| crystal | symmetry | case | method | remark | result |
|---|---|---|---|---|---|
| fluorite CoSi2 Σ11 (113)[1-10] symmetric tilt boundary with Ru replacing Si | - | 2.13 solute atoms per nm² | PBEsol + Landauer transport | the same calculation in r2SCAN missed its lab check on pure metals' clean boundaries; may not be converged | solute contribution to the specific grain boundary resistance -0.010 fΩ m²; RA 1.86 fΩ m²; average electron reflection coefficient 60.1 %; Landauer–Büttiker conductance per unit area 0.3229 ×10¹⁵ S/m² |
| gaseous SiH(OMe) | - | name: hydrido(methoxo)silicon | ωB97M-V//ωB97X-D3(BJ) | not checked against measurements | vertical ionisation energy (VIE) 8.98 eV; IE_ad 8.43 eV; vertical electron affinity EA_v 0.08 eV; adiabatic electron affinity 0.27 eV; vertical electron detachment energy of the anion 0.41 eV |
| reaction Rh(cyclo[CH2CH2CHCHCH2CHCHCH])(Cp)* → Rh(Cp)* + cyclo[CH2CH2CHCHCH2CHCHCH]* on Rh(211) | - | - | optB88-vdW//rev-vdW-DF2 | the same calculation in rev-vdW-DF2 missed its lab check; the barrier may be far too high, as the path may not begin at the reactant's lowest pose | activation barrier relative to the adsorbed reactant 0.84 eV |
| ordered Hf0.5Zr0.5O2 | No. 2 | Hf-site Ta (Ta_Hf), an ordered alloy, with the pure elements as reservoirs | HSE06 hybrid DFT | a hybrid suits this metal reservoir poorly; not checked against measurements | formation energy (E_F = E_g/2) 1.48 eV; lowest-formation-energy charge state at midgap 1 e; formation energy at the VBM for charge state +1 -1.24 eV; formation energy at the VBM for charge state 0 3.35 eV; formation energy at the VBM for charge state -1 8.44 eV |
| Co2HfSi2 | No. 139 | r2SCAN structure | HSE06 + Boltzmann transport with a constant mean free path | the same calculation in r2SCAN missed its lab check; a component's sign depends on the scattering that is assumed | initial slope dρ_H/dB of the ordinary Hall resistivity for B ∥ a at 295 K (negative if electron-like) 0.314 ×10⁻¹⁰ m³/C; 295 K low-field ordinary Hall coefficient (B along c, electrons negative, holes positive) -0.010 ×10⁻¹⁰ m³/C; low-field ordinary Hall constant at 295 K, averaged over field directions (positive if hole-like) 0.206 ×10⁻¹⁰ m³/C |
| W (110), bare | - | reaction Mo(C6H6)2 → C12H11Mo* + H* (by C-H scission) at a full inhibitor layer of butanethiol (bound by BuSH → C4H9* + S* + ½ H2; 2.7 per nm²), less one molecule per cell,, 1.48 nm² cell, gas at 10 Pa | transition-state theory on optB88-vdW//r²SCAN+rVV10 | not checked against measurements; a higher saddle may lie on the way; a spectator ligand has slipped on or left its metal; an unconfirmed saddle; the inhibitors move aside, over an unknown barrier; with estimated vibrations | Arrhenius activation energy of the reaction from the adsorbed state at 250 °C 0.69 eV; common logarithm of the forward reaction rate coefficient (per second, from the adsorbed state) at 250 °C 6.4 |
| amorphous SiO2 after drying, with exposed, strained Si and a free OH coverage of 1.4 per nm² | - | inhibitor layer of aniline (bound by aniline → C6H6N* + H*, opening a bond of the surface), 1.45 nm² cell | HSE06-D3(BJ)//r²SCAN+rVV10 | r2SCAN+rVV10 missed its lab check on layers' densities and losses; one more molecule would fit; one patch of a glass that a learned potential made; sensitive to the site; the slab has a lower form | saturation coverage, until sites run out or further molecules gain over 1.2 eV less than the first 1.4 molecules per nm² |
| substitutional Rh on the Ru site in amorphous Ru46W28N26 | - | mean over sites | r2SCAN meta-GGA | a learned potential made the glass | q_Bader(Rh) -0.16 e; volume assigned to rhodium by Bader partitioning of the charge density 14.4 Å3; magnetic moment on Rh 0.0 Bohr magnetons; shortest interatomic distance from Rh 2.05 Å |
| amorphous InGaZnO4 generated with a cooling rate of 3 K/ps | - | Ga atom (neighbours O at 1.83, 1.91, 1.91, 1.99 and 2.13 Å; H at 2.13 Å; nearest metal Ga at 2.89 Å; 2.13 Å from the defect) at interstitial H (charge 0; as H on metal; nearest metals In at 2.0 Å, Ga at 2.1 Å, Ga at 2.7 Å, Ga at 2.7 Å and In at 2.8 Å) | LAK on r²SCAN geometries | a learned potential made the glass; the structure isn't a minimum in HSE06; the isotropic part lacks core polarization; this form is never the stable one in HSE06 | a_iso for ⁶⁹Ga -73.1 MHz; principal value of A(⁶⁹Ga) with the smallest magnitude -68.3 MHz; gallium-69 principal hyperfine parameter A of intermediate magnitude -75.3 MHz; largest-magnitude ⁶⁹Ga A-tensor principal component -75.7 MHz |
| MoO2Cl2 + CO → MoOCl2 + CO2 (O transfer, gas phase) | - | - | ωB97M-V//ωB97X-D3(BJ) | - | singlet-path transmission coefficient κ (Eckart tunneling, highest TS, 100 °C) 1.2; singlet-path transmission coefficient κ (Eckart tunneling, highest TS, 200 °C) 1.1; singlet-path transmission coefficient κ (Eckart tunneling, highest TS, 300 °C) 1.1; singlet-path transmission coefficient κ (Eckart tunneling, highest TS, 400 °C) 1.1 |
| non-crystalline Ga-Zn oxide of metal composition Ga:Zn = 2:1 | - | Ga atom (bonded to 4 O; 3.20 Å from the defect) at an O vacancy holding one H (charge +1; as H on metal; the missing O was bonded to 3 Ga; nearest metals Ga at 1.8 Å, Ga at 2.0 Å, Ga at 2.3 Å, Zn at 3.2 Å and Ga at 3.3 Å) | r2SCAN meta-GGA | not checked against measurements; a learned potential made the glass; without the cell's charged background, about 0.2 eV higher per unit of positive charge; with the core hole its sign may differ | Ga 1s binding energy shift in the initial-state approximation, relative to the Ga mean in the pristine film 0.05 eV; initial-state ΔBE(Ga 1s) vs. the same atom without the defect 0.03 eV |
| adlayer of NiCp on Ni(111) | - | 0.85 nm² cell | RPBE//rev-vdW-DF2 | not checked against measurements | mean energy of formation per adsorbate from Ni(s), CH4(g) and H2(g) at 1.2 per nm² 6.37 eV; mean energy of formation per adsorbate from Ni(s), CH4(g) and H2(g) at 2.4 per nm² 6.85 eV; mean energy of formation per adsorbate from Ni(s), CH4(g) and H2(g) at 3.5 per nm² 7.06 eV; mean energy of formation per adsorbate from Ni(s), CH4(g) and H2(g) at 4.7 per nm² 7.48 eV |